Simulation summary

[a collision-limit estimate on CCSD(T)//PBE0-D3(BJ)] gas-phase reaction CoCp(CO)(N2) → CoCp(N2) + CO (remark: not checked against measurements; a ground state's spin is unsure; a large T1 diagnostic): log10 of an upper bound on the high-pressure rate constant in s⁻¹ (200 °C) = 1.0, log10 of an upper bound on the high-pressure rate constant in s⁻¹ (300 °C) = 4.1, log10 of an upper bound on the high-pressure rate constant in s⁻¹ (400 °C) = 6.2
[binary-encounter-Bethe (BEB) theory on Hartree-Fock orbitals with an ωB97M-V threshold] gaseous Fe(C4H6)(CO)2, name: (butadiene)dicarbonyliron (remark: not checked against measurements; Hartree-Fock's electronic state may differ from DFT's; a ground state's spin is unsure): electron-impact ionization rate coefficient (Maxwellian electrons, kT = 2 eV) = 6.6e-16 m³/s, electron-impact ionization rate coefficient (Maxwellian electrons, kT = 3 eV) = 3.8e-15 m³/s, electron-impact ionization rate coefficient (Maxwellian electrons, kT = 5 eV) = 2.1e-14 m³/s, electron-impact ionization rate coefficient (Maxwellian electrons, kT = 10 eV) = 1e-13 m³/s
[HSE06 on r2SCAN geometries] amorphous In-Zn oxide (In:Zn = 2:1), In atom (bonded to 6 O at 2.11 to 2.34 Å), defect-free, quenched sample 1 (remark: such values missed their lab check, which had only other elements; a learned potential made the glass): quadrupole coupling C_Q of ¹¹⁵In = 199 MHz
[PBEsol ΔSCF on r2SCAN+rVV10 geometries] clean (100) surface of TiN, Cl atom (bonded to Si, and to Ti of the surface) of intact adsorbed SiMe3Cl, coverage 0.86 per nm² (remark: its lab check passed, but had no case like this; at best metastable, as a reacted form is lower; the hole is probably overscreened in this small cell): core-level Cl 2p3/2 binding energy (from the Fermi level, calibrated to one measured line) = 201.19 eV
[r2SCAN] Mo-doped SnO₂ (P42/mnm, 4.17% of Sn sites substituted, 1.1×10²¹ cm⁻³), periodic array of neutral dopants, at the undoped r2SCAN lattice, no spin-orbit coupling (remark: the same calculation in HSE06 missed its lab check; dopant states pin the Fermi level, so the carrier count is an estimate): Fermi level above the valence band edge = 2.205 eV, rise of the absorption edge = 0.456 eV
[B2GP-PLYP-D3(BJ)//ωB97X-D3(BJ)] gas-phase dissociative electron attachment e⁻ + Zr(MeCp)2Me(OMe) → Zr(MeCp)Me(OMe) + MeCp⁻ (remark: not checked against measurements): thermochemical threshold energy at 0 K = 2.48 eV
[HSE06 on r2SCAN+rVV10 geometries] polar orthorhombic (Pca21) HfO₂ with Si on 3.12% of the cation sites, stress-free, one quasi-random Hf31SiO64 cell, uniform polarization reversal with the polar and spacer layers swapping roles (remark: another path to the same state is lower): calculated band gap (at the transition state) = 6.5 eV
[ωB97X-D3(BJ)] gaseous Ir(N2), name: (dinitrogen)iridium: harmonic wavenumber (mode 1 of 4 in ascending order) = 367 cm-1, harmonic wavenumber (mode 2 of 4 in ascending order) = 368 cm-1, harmonic wavenumber (mode 3 of 4 in ascending order) = 522 cm-1, harmonic wavenumber (mode 4 of 4 in ascending order) = 2347 cm-1
[HSE06] Be-doped polar orthorhombic ZrO₂ (Pca2₁) with Be on 9.38% of cation sites and charge-compensating vacancies on 4.69% of O sites, stress-free, one quasi-random Zr29Be3O61 cell, single domain, axis 1 the long one and 3 along the polarization as counted from fluorite (remark: not checked against measurements; a more distorted form of the stress-free polar phase is lower): piezoelectric constant e33 = 0.00 C/m², piezoelectric constant e31 = -0.44 C/m², piezoelectric constant e32 = -0.46 C/m², piezoelectric constant e15 = 0.01 C/m², piezoelectric constant e24 = 0.55 C/m²
[r2SCAN-D4//PBE0-D3(BJ)] the gas-phase reaction Al(CH3CH(CH3)O)(C2H5)2 → Al(C2H5)2 + CH3CH(CH3)O (remark: not checked against measurements): reaction enthalpy at 298 K = 462.7 kJ/mol
[HSE06] zinc-blende GaAs in F-43m, Cl on As's site, charge +1, spin 1/2, about C3v symmetry, nucleus: As with 4 Ga at 2.44 to 2.45 Å, 10.19 Å from the atom with the most spin, mean of 3 alike (remark: this charge is never the stable one; the isotropic part lacks core polarization; in a test radical the isotropic part was over 25% off the all-electron value): principal ⁷⁵As hyperfine value (smallest in size) = 11.6 MHz, principal ⁷⁵As hyperfine value (middle in size) = 11.9 MHz, principal ⁷⁵As hyperfine value (largest in size) = 12.5 MHz
[RPBE//rev-vdW-DF2] reaction Ni(CH2CHCH2)* → Ni* + CH2CHCH2* on Ni-terminated δ-Ni2Si(100) (axes b < a < c) (remark: the saddle has no imaginary mode on a rigid slab): activation barrier from the adsorbed reactant = 0.23 eV
[r2SCAN] N_O in amorphous In-Ga-Zn-O (In:Ga:Zn = 10:1:1), at an O site originally bonded to In at 2.01 Å, In at 2.12 Å, In at 2.14 Å (remark: a learned potential made the glass; not checked against measurements, and a related check on crystals missed; one site in one model): reaction energy of filling the O vacancy (negative if favourable) (from ½N2, charge 0 when empty and -1 when filled, Fermi level at the conduction band minimum) = 1.86 eV, reaction energy of filling the O vacancy (negative if favourable) (from ½N2, charge +2 when empty and -1 when filled, Fermi level at the conduction band minimum) = 1.98 eV
[transition-state theory on rev-vdW-DF2//r2SCAN+rVV10] bare Mo(110) slab, MoOCl4 adsorbed on a full inhibitor layer of butylphosphonic acid (bound by BuPO3H2 → PC4H10O3* + ½ H2; 5.9 per nm²), less one molecule per cell,, 1.54 nm² cell (remark: not checked against measurements; each molecule is taken to wait as the bound ion; the adsorbed precursor is ionized, so this holds only at about one per cell; the reference layer relaxed to a lower form; with estimated vibrations): Arrhenius activation energy of molecular desorption (400 °C) = 2.04 eV, log10 of the rate constant of molecular desorption in s⁻¹ (250 °C) = -3.1, log10 of the rate constant of molecular desorption in s⁻¹ (400 °C) = 1.3, log10 of the rate constant of molecular desorption in s⁻¹ (550 °C) = 4.1
[ωB97X-D3(BJ)] gaseous LaCp, name: (cyclopentadienyl)lanthanum (remark: a ground state's spin is unsure): shortest La-C distance (center to ligand) = 2.721 Å, longest La-C distance (center to ligand) = 2.742 Å
[r2SCAN on r2SCAN+rVV10 geometries] hydroxylated hexagonal La2O3(0001), with 10.0 OH per nm², C atom (in C2H5S; bonded to 3 H and C) of reacted EtSH (split into C2H5S (on La) and H (on O)), coverage 0.83 per nm² (remark: one of several forms of this termination; the surface is metastable, as it has a lower form; other products may be lower; a little less sure, as it converged slowly): Bader charge of C (with the core hole, counting its charge) = -1.09 e, adsorbate's gain of Bader electrons with the core hole (which overstates the charge transfer) = 0.11
[HSE06 ΔSCF on r2SCAN+rVV10 geometries] non-crystalline Al₂O₃ carrying 7.2 OH per nm² of surface, N atom (bonded to H, N and C; donating an H bond to O) of intact adsorbed benzotriazole, coverage 0.90 per nm² (remark: not checked against measurements; one small patch, and a learned potential made the glass; the surface is metastable, as it has a lower form): core-level N 1s binding-energy shift (relative to N bonded to H, C and N in gaseous benzotriazole) = -0.51 eV
[ωB97X-D3(BJ)] gaseous SiH2(NEtMe)⁺, singlet, cation of: (ethylmethylamido)dihydridosilicon: Si-H distance (center to ligand) = 1.464 Å, Si-N distance = 1.637 Å, H-Si-H angle = 122 degrees, smallest H-Si-N angle = 116 degrees, largest H-Si-N angle = 122 degrees
[RPBE on r2SCAN+rVV10 geometries] one Au atom on free-standing pristine monolayer h-BN, at 6% biaxial tension (remark: not checked against measurements): barrier to pass through the sheet from where it lands = 6.00 eV
[HSE06 on r2SCAN geometries] aluminum antimonide (AlSb) in F-43m, (111) ISF, repeated every 50 Å: calculated band gap narrowing = 0.030 eV, valence band edge relative to the perfect crystal's = 0.025 eV, conduction band edge relative to the perfect crystal's = -0.005 eV, calculated band gap without the fault = 1.767 eV
[r2SCAN] melt-quenched amorphous InGaZnO₄ (quench rate 270 K/ps), In atom (neighbours O at 2.03, 2.05, 2.21, 2.25 and 2.31 Å; nearest metal Ga at 2.88 Å; 2.4 Å from the defect) at an O vacancy (charge +2; the missing O was bonded to 2 In and 2 Zn; nearest metals In at 2.2 Å, In at 2.4 Å, Zn at 2.7 Å, Zn at 2.9 Å and Zn at 3.1 Å) (remark: such values missed their lab check, which had only other elements; a learned potential made the glass; the sign means little, as η is near 1): quadrupole coupling C_Q of ¹¹⁵In = -300 MHz, field-gradient asymmetry η = 0.91
[r2SCAN] amorphous indium-gallium oxide (2:1 In:Ga), O atom (bonded to 3 In at 2.09 to 2.17 Å), defect-free, quenched sample 1 (remark: such values missed their lab check; a learned potential made the glass): quadrupole coupling C_Q of ¹⁷O = 3.80 MHz, field-gradient asymmetry η = 0.23
[r2SCAN+rVV10] free-standing rutile (P42/mnm) TiO₂(110) slab with 4 cation layers, 2×1 cell, with 4 HF taken up on each face per 38 Å² cell (remark: not checked against measurements): spacing between cation layers 1 and 2 (counted from the surface, mean of both faces) = 3.280 Å, spacing between cation layers 2 and 3 (counted from the surface, mean of both faces) = 3.231 Å
[r2SCAN-D4//ωB97X-D3(BJ)] gaseous ZrEt, name: ethylzirconium (remark: a ground state's spin is unsure): electronic energy of the quartet relative to the doublet = -0.14 eV
[r2SCAN + transition-state theory] H interstitial in amorphous In-Ga-Zn-O (In:Ga:Zn = 1:3:2), 168-atom sample no. 7 (remark: a learned potential made the glass; not checked against measurements): ratio of the proton's diffusivity to the deuteron's (at 100 °C) = 1.1, ratio of the proton's diffusivity to the deuteron's (at 200 °C) = 1.3, ratio of the proton's diffusivity to the deuteron's (at 300 °C) = 1.3, ratio of the proton's diffusivity to the deuteron's (at 400 °C) = 1.4
[RPBE on rescaled PBEsol geometries] iridium (Ir) in Fm-3m, (223) surface, unreconstructed, vicinal to (111) (remark: not checked against measurements): surface energy = 2.3 J/m²
[B2GP-PLYP-D3(BJ)//ωB97X-D3(BJ)] gas-phase ion-pair formation e⁻ + MoCl3(NMe2) → MoCl2(NMe2)⁺ + Cl⁻ + e⁻ (remark: not checked against measurements; spin-contaminated): thermochemical threshold energy at 0 K = 7.67 eV
[a collision-limit estimate on PBE0-D3(BJ)] gas-phase reaction Ru(tfac)2 → Ru(tfac) + tfac, tfac: trifluoroacetylacetonato (remark: not checked against measurements; a ground state's spin is unsure): log10 of an upper bound on the high-pressure rate constant in s⁻¹ (200 °C) = -27.6, log10 of an upper bound on the high-pressure rate constant in s⁻¹ (300 °C) = -19.0, log10 of an upper bound on the high-pressure rate constant in s⁻¹ (400 °C) = -13.0
[ωB97M-V//ωB97X-D3(BJ)] Mn(O₂CH)₂⁻(g) → Mn(O₂CH)(g) + O₂CH⁻(g) (remark: not checked against measurements; a ground state's spin is unsure): dissociation energy at 0 K = 1.98 eV
[PBE0-D3(BJ)//ωB97X-D3(BJ)] gas-phase abstraction reaction of SiH₃N(CH₃)₂ with NH₂ to give SiH₂N(CH₃)₂ and NH₃: reaction enthalpy at 298 K = -82.6 kJ/mol
[r2SCAN-D4//ωB97X-D3(BJ)] gaseous ZrF4(AsH3), name: (arsine)tetrafluorozirconium (remark: not checked against measurements): vertical ionization energy = 11.04 eV, adiabatic ionization energy (the cation is in loosely held pieces) = 9.51 eV, adiabatic electron affinity = 0.58 eV, anion vertical detachment energy = 1.47 eV
[r2SCAN+rVV10] tetragonal (P42/nmc) ZrO2 with Gd on 6.25% of the cation sites and compensating vacancies on 1.56% of the O sites, clamped to the polar phase's (111) plane at -3% biaxial strain, in its own lowest orientation, one quasi-random Zr30Gd2O63 cell (remark: the tetragonal cell is distorted, and is tetragonal only on average): volume per cation site = 34.30 Å³, mean in-plane stress (positive if tensile) = -2.7 GPa